Q: What does r2SCAN's bands fitted to HSE06's (with spin-orbit coupling) give for HgBeTe2 (I-42d)?
A: The band gap of the bands used, in HSE06 with spin-orbit coupling is 1.59 eV.

Q: What does derived from Eliashberg theory (on r2SCAN's linear response, with PBEsol's spin-orbit correction) give for fluorite-type platinum dialuminide (Fm-3m)?
A: The thermodynamic critical field at 0 K is 4 mT.